Simulation summary

DFT-r2SCAN run on Cu3Se2S (space group Cc) finished: mean Bader charge (Cu) = 0.55 e, mean Bader charge (Se) = -0.48 e, mean Bader charge (S) = -0.69 e
r2SCAN+U+rVV10 run on (NH4)2Mn(H2P2O7)2·2H2O (space group P-1) finished: other spins edge below the valence band top = 1.91 eV, other spins edge above the conduction band bottom = 0.11 eV